DFT results

We ran PBEsol ΔSCF on HSE06 geometries on a Ge atom (bonded to 2 Si at 2.40 to 2.55 Å and 1 Ge at 2.46 Å; 2.0 Å from the defect's centre; 6.3 Å into the Si0.5Ge0.5 from the interface) at a Ge vacancy (charge 0; 4.9 Å into the Si0.5Ge0.5 from the interface) in a stack of epi-Si$_{0.5}$Ge$_{0.5}$ on (001) Si with no strain relaxation (remark: atoms' shifts narrowly missed their lab check; one small model of the interface) and found that its core-level Ge 2p binding-energy shift (relative to the same atom without the defect) is -0.18 eV, its initial-state part of the Ge 2p shift (relative to the same atom without the defect) is 0.04 eV and its final-state (screening) part of the Ge 2p shift (relative to the same atom without the defect) is -0.22 eV.
When the complex formed by substitutional boron on the carbon site and substitutional germanium on the silicon site in 4H-silicon carbide (4H polytype, charge -1, on the C site with 4 Si at 1.89 Å and the Si site with 4 C at 1.89 to 1.90 Å, atom: Ge with 1 B at 1.95 Å and 3 C at 1.97 to 1.98 Å, part of the defect) is calculated with PBEsol ΔSCF on r²SCAN geometries (remark: such values missed their lab check), the core-level Ge 2p binding-energy shift (relative to Ge on Si's site at charge 0) is -1.02 eV.
We ran PBEsol ΔSCF on r²SCAN geometries on the complex formed by bismuth at a substitutional site and silicon at a substitutional site in germanium (at the measured lattice, charge +1, atom: Ge with 3 Ge at 2.44 Å and 1 Bi at 2.69 Å, 2.7 Å from the defect) (remark: such values missed their lab check; one k-point can split like atoms by about 0.3 eV) and found that its core-level Ge 2p binding-energy shift (relative to the perfect crystal) is 0.33 eV.
When a Ge atom (bonded to 2 O at 1.75 to 2.04 Å and 2 Ge at 2.43 to 2.45 Å; 2.5 Å from the defect's centre; 1.0 Å into the Ge from the interface) at interstitial H (charge +1; 0.1 Å into the amorphous GeO2 from the interface) in a stack of GeO$_2$-covered Ge(001) is calculated with r²SCAN ΔSCF on HSE06 geometries (remark: atoms' shifts narrowly missed their lab check; one small model of the interface), the core-level Ge 2p binding-energy shift (relative to the same atom without the defect) is 0.68 eV.
When the complex formed by substitutional germanium on the lanthanum site and substitutional nitrogen on the oxygen site in hexagonal lanthanum(III) oxide in P-3m1 (charge +2, on the O site with 4 La at 2.37 to 2.45 Å, atom: Ge with 3 O at 1.79 to 1.81 Å and 1 N at 1.86 Å, part of the defect) is calculated with PBEsol ΔSCF on r²SCAN geometries (remark: such values missed their lab check), the core-level Ge 2p binding-energy shift (relative to Ge on La's site at charge +1) is -0.20 eV.
We ran PBEsol ΔSCF on r²SCAN geometries on the complex formed by substitutional germanium on the zirconium site and substitutional titanium on the zirconium site in m-zirconium oxide (charge 0, atom: Ge with 6 O at 1.87 to 2.26 Å, part of the defect) (remark: such values missed their lab check) and found that its core-level Ge 2p binding-energy shift (relative to Ge on Zr's site at charge 0) is -0.07 eV.
We ran r²SCAN ΔSCF on HSE06 geometries on a Ge atom (bonded to 1 O at 1.86 Å, 1 Cl at 2.11 Å and 2 Ge at 2.45 to 2.49 Å; bonded to the added Cl; 0.8 Å into the Ge from the interface) at a Ge dangling bond (backed by two Ge and one O) with added Cl (charge 0; 0.1 Å into the amorphous HfO2 from the interface) in a stack of HfO2 on Ge(001) (remark: atoms' shifts narrowly missed their lab check; one small model of the interface) and found that its core-level Ge 2p binding-energy shift (relative to the same atom without the defect) is 0.34 eV.
When the complex formed by substitutional fluorine on the oxygen site and an interstitial hydrogen atom in quartz-type germanium oxide (charge 0, atom: Ge with 1 H at 1.49 Å and 3 O at 1.76 to 1.79 Å, 1.5 Å from the defect) is calculated with HSE06 ΔSCF on r²SCAN geometries (remark: such values missed their lab check), the core-level Ge 2p binding-energy shift (relative to the perfect crystal) is -0.54 eV.
When the complex formed by substitutional germanium on the indium site and substitutional zinc on the indium site in cubic indium sesquioxide (charge 0, on the In site with 6 O at 2.18 Å and the In site with 6 O at 2.13 to 2.23 Å, atom: Ge with 6 O at 1.88 to 2.00 Å, part of the defect) is calculated with HSE06 ΔSCF on r²SCAN geometries (remark: such values missed their lab check), the core-level Ge 2p binding-energy shift (relative to Ge on In's site at charge +1) is -0.53 eV.
We ran HSE06 ΔSCF on r²SCAN geometries on the complex formed by substitutional germanium on the yttrium site and substitutional silicon on the yttrium site in bixbyite yttrium(III) oxide (charge -2, on the Y site with 6 O at 2.25 to 2.33 Å, atom: Ge with 2 O at 1.95 to 1.97 Å and 1 Si at 2.58 Å, part of the defect) (remark: such values missed their lab check) and found that its core-level Ge 2p binding-energy shift (relative to Ge on Y's site at charge +1) is -2.91 eV.
When B on Al's site next to Ge on Al's site in wurtzite AlN in P63mc (charge +1, atom: Ge with 4 N at 1.86 to 1.91 Å, part of the defect) is calculated with PBEsol ΔSCF on r²SCAN geometries (remark: such values missed their lab check), the core-level Ge 2p binding-energy shift (relative to Ge on Al's site at charge +1) is -0.05 eV.
We ran r²SCAN ΔSCF on HSE06 geometries on a Ge atom (bonded to 3 Si at 2.39 to 2.47 Å; 2.1 Å from the defect's centre; 7.4 Å into the Si0.75Ge0.25 from the interface) at a Ge vacancy (charge -1; spin moment 1 μB; 6.3 Å into the Si0.75Ge0.25 from the interface) in a stack of SiO$_2$ on Si$_{0.75}$Ge$_{0.25}$(001) pseudomorphic to Si (remark: atoms' shifts narrowly missed their lab check; one small model of the interface; the alloy is an ordered stand-in; the mean of any spin-split line) and found that its core-level Ge 2p binding-energy shift (relative to the same atom without the defect) is -0.85 eV.
We ran HSE06 ΔSCF on r²SCAN geometries on Ca on Al's site next to Ge on Al's site in α-Al2O3 in R-3c (charge 0, atom: Ge with 6 O at 1.89 to 1.92 Å, part of the defect) (remark: such values missed their lab check) and found that its core-level Ge 2p binding-energy shift (relative to Ge on Al's site at charge +1) is -0.64 eV.
We ran HSE06 ΔSCF on a Ge atom (bonded to 4 Si at 2.39 to 2.40 Å; 3.8 Å from the defect's centre; 6.2 Å into the Si0.75Ge0.25 from the other interface) at a Ge vacancy (charge 0; 7.6 Å into the Si0.75Ge0.25 from the interface) in a stack of epi-Si$_{0.75}$Ge$_{0.25}$ on (001) Si with no strain relaxation (remark: atoms' shifts narrowly missed their lab check; one small model of the interface) and found that its core-level Ge 2p binding-energy shift (relative to the same atom without the defect) is -0.10 eV.